Simulation summary

Calculations on Ti₃Co₃GeSi₂ (P6̄) (-2.4% uniaxial strain along [1-100]) with DFT-LDA yield a calculated band gap of 0.00 eV.
Calculations on a sheet of SnSSe with rSCAN yield a calculated band gap of 1.34 eV.
With HSE03, we obtain for pyrochlore Lu₂Mn₂O₇ a calculated band gap of 2.62 eV.
With BLYP, we obtain for FePtPdNi (Pmmm) (-3.6% biaxial strain in the (010) plane, other dimensions held) a calculated band gap of 0.00 eV.
With r²SCAN, we obtain for GaSc₂N₃ (I4/mmm) a calculated band gap of 0.85 eV.
With r²SCAN, we obtain for Ba₃Sn₂Te₇ (I4/mmm) (at 1 GPa) a calculated band gap of 0.00 eV.
Calculations on BaPbZr₂O₆ (Pmm2) (+1.6% uniaxial strain along [001], other dimensions held) with PBE0@PBE yield a calculated band gap of 5.62 eV.
Calculations on hexagonal lanthanum(III) oxide (-4.5% biaxial strain in the (11-20) plane, other dimensions held) with HSE yield a calculated band gap of 5.26 eV. Experimentally, unstrained La2O3 (P-3m1) has a band gap of 5.5 eV.
Calculations on In₂Ga₂S₂TeSe (P31m) with LAK yield a calculated band gap of 0.51 eV.
With HSE06+D3(BJ)-ATM, we obtain for anduoite (ruthenium diarsenide) a calculated band gap of 1.02 eV. Measurements on it find a band gap of 0.8 eV.
With HSE, we obtain for LuLaTa₂O₈ (P2) a calculated band gap of 5.53 eV.
Calculations on ZrNiGe2 (Pmn21) (+2% biaxial strain in the (010) plane) with GGA-PBE yield a calculated band gap of 0.00 eV.
Calculations on Ge2V2Te5 (P-3m1) (P-3m1 order with 0% unlike pairs) with GGA-PBEsol yield a calculated band gap of 0.00 eV.
Calculations on FeCo₂Ni₄Cu (Pmm2) with GGA-PBE yield a calculated band gap of 0.00 eV.
Calculations on ZrSnS2Se2 (C2) (-3% uniaxial strain along [010]) with PBE0@PBE yield a calculated band gap of 2.82 eV.
Calculations on Hg₃STe₂ (P3m1) (+1.5% uniaxial strain along [0001]) with HSE yield a calculated band gap of 0.00 eV.